First-principles data

We ran GGA-PBEsol on BaMgBiBr (R-3m) (remark: doubtful) and found that its average ε∞ is 7.968 and its directionally averaged long-wavelength refractive index is 2.823.
When BaGeAs2O8 (C2/m) (biaxially strained by -0.5% in the (001) plane) is calculated with r²SCAN, the volume per atom is 13.9 Å^3/atom.
When FrK2I2Br (Cm) is calculated with PET-MAD-S 1.6 (machine-learned potential) (remark: without LO-TO splitting), the top zone-centre optical mode is 127 cm-1.
When MoAu8 (I4/mmm) is calculated with OFR2, the calculated energy gap is 0.00 eV.
When LiMgBi (R-3m) is calculated with GGA-PBEsol (remark: without LO-TO splitting), the top zone-centre optical mode is 292 cm-1.
We ran MS-PBEl on TaWMoN3 (R3) and found that its calculated energy gap is 0.00 eV.
When BaCd2S3 (Immm) (on the lattice of BaSr2S3) is calculated with LDA (remark: without LO-TO splitting), the top zone-centre optical mode is 239 cm-1.
When TlScF6 (R-3) (external pressure of 15 GPa) is calculated with HISS, the calculated lowest direct bandgap is 7.658 eV.
When MgZn2In2Se6 (P1) (biaxially strained by -2% in the (100) plane) is calculated with HSE06, the lowest optical phonon frequency at Γ (imaginary shown as negative) is 46.08 cm-1.
When BeCdPb2Bi4 (I-4) is calculated with PET-OMat-S (machine-learned potential), the lowest optical phonon frequency at Γ (imaginary shown as negative) is 25.61 cm-1.
We ran r²SCAN on VMn2Al (Fm-3m) (remark: doubtful) and found that its crystal density is 5.623 g/cc, its mean nearest-neighbour (NN) spacing is 2.621 Å, its length of lattice vector a is 6.054 Å and its average distance from the Mn site to its 8 nearest neighbors is 2.621 Å. Measurements on VMn2Al (Fm-3m) find a = 5.897 Å (L2_1 Heusler, polycrystal, 298 K, annealed, X-ray diffraction).
We ran HSE06 on Na2AgRhCl6 (R3) and found that its calculated energy gap is 3.52 eV.